Calculated properties

CuGaSnSe4 in #82 was studied in HSE, where its average volume per atom equals 25.4 A^3/atom.
Within Boltzmann equation in r²SCAN+rVV10, Zn2TeSe in #160 is found to have a fraction of the phonon thermal conductivity carried by interband tunneling at room temperature (r2SCAN BTE) of 0.70 %, a lattice thermal conductivity anisotropy ratio κ_max/κ_min at room temperature (BTE, r2SCAN) of 1.06, a lowest principal lattice thermal conductivity at room temperature from the phonon Boltzmann equation with r2SCAN force constants of 11.53 W m-1 K-1, a r2SCAN Boltzmann-equation mean phonon linewidth relative to frequency at room temperature of 1.06 % and a BTE-calculated mean phonon thermal conductivity κ_ph at room temperature using the r²SCAN functional of 12.00 W m-1 K-1.
Within r²SCAN, Ba3Ge2B6O16 in #2 is found to have a K_0 of 80 GPa.
Within r²SCAN with the coupling to phonons, Hf4N3 in #166 is found to have a r2SCAN Sommerfeld coefficient of 7.41 mJ/(mol K²).
Within r²SCAN+U, Sr2VO(PO4)2 in #9 is found to have a formation energy per atom of -3.00 eV atom⁻¹.
Within r²SCAN, Lu2Y in #166 (remark: the magnetic order is undecided) is found to have a maximum on-site magnetic moment of 0.30 Bohr magnetons, a saturation magnetic polarisation J_s of 0.20 T, a modulus of the electron spin polarization P(E_F) of 5 % and a lowest energy among non-FM spin configurations, referenced to FM of 2 meV per magnetic atom.
Within r²SCAN+D4, Th4C3 in #166 is found to have a volumetric mass density of 10.48 g cm⁻³, an E_hull (compound itself excluded from the hull) of 16 meV per atom and a total DOS at the Fermi energy of 0.52 per eV per atom.
Within r²SCAN+rVV10, Ba2MgIr4Ge4 in #63 is found to have a G of 51 GPa and an E of 133 GPa.